[r2SCAN+U] LiCoPaO4 in Imma: net magnetization = 0.00 μ_B/atom
[r2SCAN] alpha-Ta5Si3: abs. cross section per particle volume (small sphere in water, 400–700 nm) = 12 μm²/μm³, abs. cross section per particle volume (small sphere in water, 700–1350 nm) = 4.6 μm²/μm³
[r2SCAN] ZnYAsS in No. 166: energy separation between the two highest valence bands = 0.09 eV
[r2SCAN] titanium selenide (Ti2Se3) in No. 167: mean Bader basin volume V_Bader of Ti = 10.4 Å^3, mean Bader basin volume V_Bader of Se = 28.0 Å^3
[r2SCAN] Ba2Ca2Ga3 intermetallic in No. 12: elastic tensor component C46 = -8.9 GPa
[r2SCAN] ordered Zr0.75Ti0.25O2 in No. 121: energy separation between the two highest valence bands = 0.00 eV
[r2SCAN+rVV10] C16H12N4O4Zn in C2/c: hole mass 9° off the bc-plane normal = 2.2 m_0, hole eff. mass (9° from c) = 8.5 m_0, b-axis hole mass m_h,b = 26 m_0
[r2SCAN+rVV10] strontium gallium selenide (SrGa2Se4) in No. 66: Pugh's ductility index (B/G) = 1.60, longitudinal wave speed c_L = 3.69 km/s, speed of sound (transverse waves) = 2.15 km/s, average acoustic velocity = 2.39 km/s, Debye temp. = 238 K, amorphous limit of the lattice thermal conductivity = 0.50 W/(m·K)